Computed values

crystal  symmetry  system  method  remark  result
Ti4CoCu  P4/mmm  (110) biaxial strain, ε = -1%  r2SCAN  -  average volume per atom 14.7 Å^3/atom
AuPbBi  P3m1  biaxially strained by +2% in the (0001) plane, cell otherwise fixed  PET-OMat-S (machine-learned potential)  -  E_strain 2.886 meV atom⁻¹; average in-plane stress (tensile positive) 0.475 GPa
Sc2Se2Te  Immm  (001) biaxial strain, ε = -1%  HSE06  -  lattice parameter a 3.930 Å; unit-cell parameter b 5.312 Å; lattice constant c 12.76 Å; ρ 4.679 g/cm3; average nearest-neighbor distance ⟨dNN⟩ 2.717 Å; minimum first-shell coordination distance d_min of Te 2.897 Å
PbSiP2  I-42d  -  MS1  -  ΔHf 0.02 eV per atom
Ta11Cr  Cmmm  (001) biaxial strain, ε = +1.6%  PBEsol  -  average volume per atom 17.4 Å^3/atom
CuV2O6 (copper metavanadate)  P-1  -1% uniaxial strain parallel to [001]  r2SCAN  -  magnetization M 0.11 μB per atom
B2S2O9  C2  pressurized to 1.5 GPa  r²SCAN+D3(BJ)  -  average volume per atom 10.1 Å^3/atom
Mg2AlBiO6  R3  (0001) biaxial strain, ε = -0.8%  PBEsol  -  average volume per atom 10.5 Å^3/atom
FeCo  R-3m  -  RPA@PBEsol  doubtful: it includes the strain energy of another functional's geometry  ΔHf 0.09 eV per atom
ordered SnS1.5Te0.5  P3m1  -  r²SCAN+D3(BJ)  -  K0 32 GPa
Mg2Nb2O7  C2/m  -  MACE-MPA-0 (machine-learned potential)  -  min. optical phonon freq. at Γ (imag. as negative) 44.43 cm-1
ordered Hf0.5Ti0.5NiSi  Amm2  (001) biaxial strain, ε = +1.5%  PBEsol  -  average volume per atom 14.3 Å^3/atom
Rb3TcO4  I-42m  -2% uniaxial strain parallel to [100]  PBEsol  doubtful  orientationally averaged effective hole mass (harmonic average) 5.330 m₀
Mg2Zn5O7  Imm2  Imm2 ordering, 48% unlike pairs  HSE06  -  ΔHf -1.89 eV per atom
B3N2As  R32  -  r²SCAN+rVV10  -  lattice parameter a 4.415 Å; lattice constant c 28.29 Å; ρ 2.824 g/cm3; average nearest-neighbor distance ⟨dNN⟩ 1.547 Å; minimum first-shell coordination distance d_min of N 1.428 Å; longest center-to-vertex distance in the N coordination polyhedron 1.472 Å
Sr2Nb2O7 (strontium pyroniobate)  Cmc2_1  -  r2SCAN  -  electron effective mass 1.07 m₀